DFT results

| Formula | Symmetry | Functional | Bulk modulus [GPa] |
|---|---|---|---|
| Hf$_2$Pd$_3$P$_3$ | Pnma, no. 62 | DFT-PBEsol | 163 |
| Ca$_5$Al$_2$ | R$\bar{3}$m, no. 166 | DFT-r2SCAN | 29 |
| PrGaTe$_2$ | P2$_1$/m, no. 11 | r2SCAN+rVV10 | 53 |
| Y$_3$GaSe$_2$ | Immm, no. 71 | DFT-r2SCAN | 72 |